Computed values

Q: What does r2SCAN ΔSCF on r2SCAN+rVV10 geometries give for a C atom (in a molecule with no bond to the surface; bonded to H, O and C) of intact adsorbed butanal on amorphous SiO₂ with a surface OH density of 4.1 nm⁻² (surface coverage 0.69 nm⁻²) (remark: not checked against measurements; one small patch, and a learned potential made the glass; the surface is metastable, as it has a lower form; at best metastable, as a reacted form is lower)?
A: The initial-state part of the C 1s shift (relative to C bonded to H, O and C in gaseous butanal) is 1.23 eV.

Task: estimate the r2SCAN meta-GGA result for a Zn atom (bonded to 4 O; 2.86 Å from the defect) at an O vacancy holding one H (charge +1; as H on metal; the missing O was bonded to 3 In; nearest metals In at 2.1 Å, In at 2.1 Å, In at 2.2 Å, Zn at 2.9 Å and Ga at 3.4 Å) in amorphous InGaZnO₄ quenched at 3 K/ps (remark: not checked against measurements; a learned potential made the glass; without the cell's charged background, about 0.2 eV higher per unit of positive charge; with the core hole its sign may differ).
Answer: Zn 1s BE shift (initial state only) vs. mean Zn BE of the defect-free film -0.34 eV and defect-induced initial-state shift in the Zn 1s binding energy of the same atom 0.29 eV

Q: What does RPBE ΔSCF on r2SCAN+rVV10 geometries give for a C atom (bonded to H, N and 2 C; C-N 1.44 Å, C-C 1.52 Å) of intact adsorbed SiH3(NiPr2) on pristine Ru(0001) (surface coverage 0.99 nm⁻²) (remark: not checked against measurements; at best metastable, as a reacted form is lower)?
A: The core-level C 1s binding-energy shift (relative to C bonded to H, N and 2 C in gaseous SiH3(NiPr2), after adding the adsorbate-free surface's work function) is -1.07 eV.